Calculated properties

Q: What does DFT (r2SCAN) give for a neutral P vacancy (site 2 of 3) in In6AlP3As4 [Cm] (42-atom cell, from the pure elements)?
A: The formation energy E_f is 0.32 eV.

Q: What does AM05 give for a neutral Si interstitial in Ge4SiC [I-4m2] (30-atom cell, from the pure elements) (remark: doubtful: it includes the strain energy of another functional's geometry)?
A: The formation energy E_f is -0.12 eV.

Q: What does DFT (LDA) give for a neutral P-on-Al antisite defect (PAl) (site 2 of 2) in InGa2Al3P6 [P-4m2] (vs. pure elements, 24 atoms/cell) (remark: doubtful: it includes the strain energy of another functional's geometry)?
A: The formation energy E_f is 2.92 eV.

Task: estimate the MACE-MPA-0 (machine-learned potential) result for a neutral vacant Ti site (VTi) in Ag2CuTiS4 [I-42m] (vs. pure elements, 40 atoms/cell).
Answer: formation energy E_f 6.33 eV

Task: estimate the hybrid DFT (HSE06) result for a neutral vacant Nb site (VNb) in LaNb2Ni9 [C2/m] (vs. pure elements, 36 atoms/cell) (remark: doubtful: it includes the strain energy of another functional's geometry).
Answer: formation energy E_f 1.64 eV

Task: estimate the DFT-PBEsol result for a neutral S-on-Se antisite defect (SSe) in CdAl2S3Se [P1] (vs. pure elements, 35 atoms/cell).
Answer: formation energy E_f -0.37 eV

Task: estimate the DFT (r2SCAN) result for a neutral N interstitial (N_i) in Mg4ZrNb3N8 [R-3m] (vs. pure elements, 32 atoms/cell).
Answer: formation energy E_f 3.26 eV

Task: estimate the r²SCAN+D3(BJ)-ATM result for a neutral Se vacancy (site 2 of 4) in Ga3AlSe4 [P63mc] (48-atom cell, from the pure elements) (remark: doubtful: it includes the strain energy of another functional's geometry).
Answer: formation energy E_f 3.77 eV

Task: estimate the DFT (r2SCAN) result for a neutral Mg interstitial (Mg_i) in ordered Mg0.5Cd0.5S [P3m1] (vs. pure elements, 32 atoms/cell).
Answer: formation energy E_f 1.47 eV

Task: estimate the DFT-PBEsol result for a neutral vacant Cu site (VCu) in Cu2AsO4 [I41/amd] (vs. pure elements, 28 atoms/cell).
Answer: formation energy E_f 0.16 eV

Task: estimate the r²SCAN+D3(BJ) result for a neutral vacant O site (VO) in LiScC2O6 [R-3] (vs. pure elements, 30 atoms/cell) (remark: doubtful: it includes the strain energy of another functional's geometry).
Answer: formation energy E_f 4.93 eV

Task: estimate the DFT (LDA) result for a neutral C interstitial in YNi2Ga [P63/mmc] (32-atom cell, from the pure elements) (remark: doubtful: it includes the strain energy of another functional's geometry).
Answer: formation energy E_f 0.55 eV

Task: estimate the r²SCAN+D3(BJ)-ATM result for a neutral Sc vacancy (site 1 of 2) in YSc7N8 [Fm-3m] (32-atom cell, from the pure elements).
Answer: formation energy E_f 10.14 eV

Q: What does optB86b-vdW give for a neutral Ar interstitial in ScHfSb [P4/nmm] (24-atom cell, from the pure elements) (remark: doubtful: it includes the strain energy of another functional's geometry)?
A: The formation energy E_f is 4.91 eV.

Task: estimate the optB86b-vdW result for a neutral Zr interstitial in ZrPd5As [P4/mmm] (28-atom cell, from the pure elements) (remark: doubtful: it includes the strain energy of another functional's geometry).
Answer: formation energy E_f 1.48 eV

Task: estimate the DFT (r2SCAN) result for a neutral vacant As site (VAs) (site 3 of 3) in La2RuPt3As4 [P-4m2] (vs. pure elements, 30 atoms/cell).
Answer: formation energy E_f 3.29 eV